* CdS (cadmium monosulfide) (P63/mmc): r2SCAN+rVV10 ρ_calc 5.98 g cm⁻³, E_compound − E_competing phases 66 meV/atom, atomization energy per atom 2.92 eV per atom [expt.: CdS (P63mc): density = 4.9 g/cm³, cohesive energy = 132 kcal/mol]
* Cd2Al2O5 (Cc): DFT-r2SCAN ρ_calc 5.95 g cm⁻³, atomization energy per atom 4.95 eV per atom
* Hf2ZrTi2Os5Ir5Al5 (C2): DFT-r2SCAN ρ_calc 14.44 g cm⁻³, E_compound − E_competing phases 16 meV/atom, atomization energy per atom 7.00 eV per atom
* Al7Cr3Te14 (P3): r2SCAN+rVV10 ρ_calc 4.91 g cm⁻³, E_compound − E_competing phases 25 meV/atom, atomization energy per atom 3.50 eV per atom, density of states at the Fermi level 0.22 per eV per atom
* NdTaO4 (P21/c): DFT-r2SCAN ρ_calc 7.76 g cm⁻³, E_compound − E_competing phases 128 meV/atom
* SrNi4B (Imma): DFT-r2SCAN ρ_calc 7.16 g cm⁻³, E_compound − E_competing phases 40 meV/atom, atomization energy per atom 4.60 eV per atom, density of states at the Fermi level 0.60 per eV per atom
* Na2ZnB2O5 (C2/c): DFT-r2SCAN ρ_calc 3.10 g cm⁻³, E_compound − E_competing phases 40 meV/atom, atomization energy per atom 5.24 eV per atom
* MnPt4 (C2/m): DFT-r2SCAN ρ_calc 18.42 g cm⁻³, E_compound − E_competing phases 20 meV/atom, atomization energy per atom 5.59 eV per atom, density of states at the Fermi level 0.88 per eV per atom
* Zr2As (P4/nmm): r2SCAN+rVV10 ρ_calc 6.65 g cm⁻³, atomization energy per atom 5.79 eV per atom, density of states at the Fermi level 0.853 per eV per atom
* CuV2O6 (P-1): r2SCAN+U ρ_calc 3.96 g cm⁻³, E_compound − E_competing phases -3 meV/atom
* Ca2BiNbO6 (R3): DFT-r2SCAN ρ_calc 5.67 g cm⁻³, E_compound − E_competing phases 42 meV/atom, atomization energy per atom 5.70 eV per atom
* Ti9Ge2N8 (P63/mmc): DFT-r2SCAN ρ_calc 5.66 g cm⁻³, E_compound − E_competing phases 30 meV/atom, atomization energy per atom 6.32 eV per atom, density of states at the Fermi level 0.40 per eV per atom
* Ta2Nb2InC2 (P-3m1), ISPIN = 1: DFT-r2SCAN ρ_calc 10.93 g cm⁻³, atomization energy per atom 7.20 eV per atom, density of states at the Fermi level 0.341 per eV per atom
* SbTeSe (C2/m): r2SCAN+rVV10 ρ_calc 5.93 g cm⁻³, E_compound − E_competing phases 50 meV/atom, atomization energy per atom 2.80 eV per atom
* Sc2Hf3GeSe10 (P-1): DFT-r2SCAN ρ_calc 5.94 g cm⁻³, E_compound − E_competing phases 38 meV/atom, atomization energy per atom 5.00 eV per atom
* Ca3Ir2 (R-3): DFT-r2SCAN ρ_calc 6.82 g cm⁻³, E_compound − E_competing phases 162 meV/atom, atomization energy per atom 4.34 eV per atom, density of states at the Fermi level 0.52 per eV per atom